DFT-r2SCAN predicts that Cl substituting for Al at the coincidence interface of Al3Sc(111) with Ru(0001) (one solute atom per 0.87 nm², matched at 3:13 surface cells, rotated by 16.1°, Ru strained by 2.7% and 2.7%) (remark: not checked against measurements; an idealized interface, with no sites tried inside the Ru; the two sides sheared, so it depends on the coverage) has a lowest segregation energy, referenced to a substitutional site in bulk Al3Sc (negative values favour segregation) of -1.09 eV.